First-principles data

amorphous SiO₂ surface with 4.1 OH groups per nm², band of the rock of CH3 bonded to C (mixed with the C-C stretch of CH3 bonded to C; 2 modes per cell) at the reacting site before the step O-H* + O-Ru(EtCp)* → (O)2Ru* + EtCpH (earlier: Ru(EtCp)(dmpd) binds at O-H and loses dmpd as Hdmpd; dmpd = 2,4-dimethylpentadienyl), supercell cross-section 1.5 nm² by r2SCAN+rVV10 (remark: one small patch, and a learned potential made the glass) → share of the named motion in the band 34 %